Relaxed structures from a DFT study of CH3N adsorbed on Al-terminated NiAl(100)

They can include metastable forms and reference structures, such as a clean host or a free molecule. Learned potentials proposed many of the starting structures, and made any amorphous part.

A slab (Al48CH3NNi36), relaxed in rev-vdW-DF2 with the first 48 atoms held:
89
Lattice="10.3862 0 0 -3.9947 9.5872 0 0 0 25" pbc="T T F"
Al 1.997 0.4 6
Al 5.992 1.198 6
Al -0.399 1.997 6
Al 3.595 2.796 6
Al 7.59 3.595 6
Al 1.198 4.394 6
Al 5.193 5.193 6
Al -1.198 5.992 6
Al 2.796 6.791 6
Al 6.791 7.59 6
Al 0.399 8.389 6
Al 4.394 9.188 6
Ni 0 0 7.44
Ni 3.995 0.799 7.44
Ni 7.989 1.598 7.44
Ni 1.598 2.397 7.44
Ni 5.593 3.196 7.44
Ni -0.799 3.995 7.44
Ni 3.196 4.794 7.44
Ni 7.19 5.593 7.44
Ni 0.799 6.392 7.44
Ni 4.794 7.19 7.44
Ni -1.598 7.989 7.44
Ni 2.397 8.788 7.44
Al 1.997 0.4 8.881
Al 5.992 1.198 8.881
Al -0.399 1.997 8.881
Al 3.595 2.796 8.881
Al 7.59 3.595 8.881
Al 1.198 4.394 8.881
Al 5.193 5.193 8.881
Al -1.198 5.992 8.881
Al 2.796 6.791 8.881
Al 6.791 7.59 8.881
Al 0.399 8.389 8.881
Al 4.394 9.188 8.881
Ni 0 0 10.321
Ni 3.995 0.799 10.321
Ni 7.989 1.598 10.321
Ni 1.598 2.397 10.321
Ni 5.593 3.196 10.321
Ni -0.799 3.995 10.321
Ni 3.196 4.794 10.321
Ni 7.19 5.593 10.321
Ni 0.799 6.392 10.321
Ni 4.794 7.19 10.321
Ni -1.598 7.989 10.321
Ni 2.397 8.788 10.321
Al 2.004 0.39 11.773
Al 6.036 1.2 11.775
Al -0.399 1.993 11.767
Al 3.606 2.794 11.772
Al 7.566 3.6 11.762
Al 1.203 4.395 11.767
Al 5.151 5.188 11.782
Al -1.212 6.013 11.762
Al 2.784 6.762 11.793
Al 6.78 7.631 11.782
Al 0.415 8.347 11.775
Al 4.416 9.21 11.793
Ni -0.816 4.006 13.128
Ni 4.08 0.742 13.177
Ni 1.605 2.392 13.179
Ni 7.106 5.649 13.216
Ni 4.769 7.207 13.248
Ni 2.434 8.764 13.231
Ni 8.067 1.664 13.348
Ni 5.585 3.186 13.27
Ni 0.768 6.294 13.348
Ni -1.592 8 13.27
Ni 0.036 0.12 13.372
Ni 3.099 4.714 13.371
Al 2.098 0.422 14.618
Al 6.035 1.183 14.61
Al 3.613 2.695 14.618
Al 7.575 3.679 14.589
Al 5.139 5.191 14.611
Al -1.281 5.973 14.589
Al 2.788 6.78 14.637
Al 6.772 7.641 14.611
Al 0.43 8.355 14.61
Al 4.401 9.199 14.637
Al -0.379 2.106 14.749
Al 1.107 4.333 14.749
N 0.329 3.243 16.043
H 1.788 2.253 17.256
C 0.869 2.881 17.342
H 0.143 2.301 17.938
H 1.147 3.772 17.931

A slab (Al48CH3NNi36), relaxed in rev-vdW-DF2 with the first 48 atoms held:
89
Lattice="10.3862 0 0 -3.9947 9.5872 0 0 0 25" pbc="T T F"
Al 1.997 0.4 6
Al 5.992 1.198 6
Al -0.399 1.997 6
Al 3.595 2.796 6
Al 7.59 3.595 6
Al 1.198 4.394 6
Al 5.193 5.193 6
Al -1.198 5.992 6
Al 2.796 6.791 6
Al 6.791 7.59 6
Al 0.399 8.389 6
Al 4.394 9.188 6
Ni 0 0 7.44
Ni 3.995 0.799 7.44
Ni 7.989 1.598 7.44
Ni 1.598 2.397 7.44
Ni 5.593 3.196 7.44
Ni -0.799 3.995 7.44
Ni 3.196 4.794 7.44
Ni 7.19 5.593 7.44
Ni 0.799 6.392 7.44
Ni 4.794 7.19 7.44
Ni -1.598 7.989 7.44
Ni 2.397 8.788 7.44
Al 1.997 0.4 8.881
Al 5.992 1.198 8.881
Al -0.399 1.997 8.881
Al 3.595 2.796 8.881
Al 7.59 3.595 8.881
Al 1.198 4.394 8.881
Al 5.193 5.193 8.881
Al -1.198 5.992 8.881
Al 2.796 6.791 8.881
Al 6.791 7.59 8.881
Al 0.399 8.389 8.881
Al 4.394 9.188 8.881
Ni 0 0 10.321
Ni 3.995 0.799 10.321
Ni 7.989 1.598 10.321
Ni 1.598 2.397 10.321
Ni 5.593 3.196 10.321
Ni -0.799 3.995 10.321
Ni 3.196 4.794 10.321
Ni 7.19 5.593 10.321
Ni 0.799 6.392 10.321
Ni 4.794 7.19 10.321
Ni -1.598 7.989 10.321
Ni 2.397 8.788 10.321
Al 2.78 6.807 11.739
Al 1.978 0.416 11.762
Al 5.992 1.234 11.787
Al -0.385 2.067 11.83
Al 3.632 2.754 11.76
Al 7.608 3.617 11.814
Al 1.165 4.386 11.777
Al 5.254 5.184 11.769
Al 6.775 7.572 11.772
Al 0.374 8.342 11.766
Al 4.391 9.201 11.761
Al -1.211 5.939 11.853
Ni 3.232 4.777 12.937
Ni -0.006 0.02 13.178
Ni 3.964 0.704 13.161
Ni 7.985 1.576 13.247
Ni 4.747 7.183 13.207
Ni -1.698 7.977 13.223
Ni 2.367 8.789 13.2
Ni 0.853 6.375 13.309
Ni 1.68 2.447 13.378
Ni 5.731 3.316 13.489
Ni 7.045 5.654 13.457
Ni -0.373 4.069 13.706
Al 1.997 0.372 14.622
Al 5.996 1.153 14.607
Al 3.725 2.639 14.571
Al 7.816 3.643 14.586
Al 2.796 6.951 14.643
Al 0.349 8.391 14.64
Al 4.401 9.203 14.636
Al -0.362 1.911 14.666
Al 4.841 5.217 14.718
Al -1.209 6.082 14.658
Al 6.684 7.663 14.674
Al 1.725 4.518 14.792
N 3.151 5.5 15.854
C 3.16 5.631 17.328
H 2.179 5.968 17.704
H 3.914 6.368 17.654
H 3.395 4.666 17.807

A slab (Al48CH3NNi36), relaxed in rev-vdW-DF2 with the first 48 atoms held:
89
Lattice="10.3862 0 0 -3.9947 9.5872 0 0 0 25" pbc="T T F"
Al 1.997 0.4 6
Al 5.992 1.198 6
Al -0.399 1.997 6
Al 3.595 2.796 6
Al 7.59 3.595 6
Al 1.198 4.394 6
Al 5.193 5.193 6
Al -1.198 5.992 6
Al 2.796 6.791 6
Al 6.791 7.59 6
Al 0.399 8.389 6
Al 4.394 9.188 6
Ni 0 0 7.44
Ni 3.995 0.799 7.44
Ni 7.989 1.598 7.44
Ni 1.598 2.397 7.44
Ni 5.593 3.196 7.44
Ni -0.799 3.995 7.44
Ni 3.196 4.794 7.44
Ni 7.19 5.593 7.44
Ni 0.799 6.392 7.44
Ni 4.794 7.19 7.44
Ni -1.598 7.989 7.44
Ni 2.397 8.788 7.44
Al 1.997 0.4 8.881
Al 5.992 1.198 8.881
Al -0.399 1.997 8.881
Al 3.595 2.796 8.881
Al 7.59 3.595 8.881
Al 1.198 4.394 8.881
Al 5.193 5.193 8.881
Al -1.198 5.992 8.881
Al 2.796 6.791 8.881
Al 6.791 7.59 8.881
Al 0.399 8.389 8.881
Al 4.394 9.188 8.881
Ni 0 0 10.321
Ni 3.995 0.799 10.321
Ni 7.989 1.598 10.321
Ni 1.598 2.397 10.321
Ni 5.593 3.196 10.321
Ni -0.799 3.995 10.321
Ni 3.196 4.794 10.321
Ni 7.19 5.593 10.321
Ni 0.799 6.392 10.321
Ni 4.794 7.19 10.321
Ni -1.598 7.989 10.321
Ni 2.397 8.788 10.321
Al 2.011 0.379 11.762
Al 6.034 1.203 11.783
Al -0.404 1.996 11.767
Al 3.62 2.791 11.761
Al 7.58 3.597 11.773
Al 1.197 4.399 11.767
Al 5.149 5.191 11.774
Al -1.204 6.001 11.773
Al 2.775 6.769 11.793
Al 6.776 7.631 11.774
Al 0.411 8.348 11.783
Al 4.406 9.216 11.793
Ni 1.616 2.385 13.127
Ni 4.08 0.742 13.219
Ni -0.807 4 13.181
Ni 7.106 5.649 13.177
Ni 4.757 7.215 13.23
Ni 2.421 8.772 13.248
Ni 0.031 0.096 13.348
Ni 5.6 3.205 13.268
Ni 3.119 4.729 13.347
Ni -1.604 7.98 13.268
Ni 8.087 1.677 13.373
Ni 0.763 6.271 13.372
Al 2.079 0.418 14.589
Al 6.048 1.201 14.611
Al 3.61 2.714 14.588
Al 7.572 3.696 14.618
Al 5.151 5.208 14.61
Al -1.298 5.97 14.617
Al 2.79 6.779 14.637
Al 6.761 7.623 14.61
Al 0.418 8.336 14.611
Al 4.402 9.198 14.637
Al -0.305 2.058 14.749
Al 1.179 4.285 14.748
N 0.473 3.148 16.042
H -0.999 4.124 17.248
C -0.07 3.511 17.339
H -0.334 2.62 17.935
H 0.647 4.106 17.93
